Calculated properties

orthorhombic Ni4SiP (No. 62), elements: P and Si; DFT (r2SCAN); ΔE for the lowest-energy P↔Si site swap 0.07 eV